First-principles data

According to PBEsol+DMFT, Sc3PdGa5 intermetallic [P-62m, hexagonal] has a maximum PM-phase persistent d-shell moment of 0.012 Bohr magnetons and a largest instantaneous d-shell magnetic moment of 0.771 Bohr magnetons.
According to r²SCAN, a neutral W-on-Ti antisite in WTi2VO8 [Cmmm] (24-atom cell, from the pure elements) (remark: not the ground state; doubtful) has a formation enthalpy of 4.26 eV.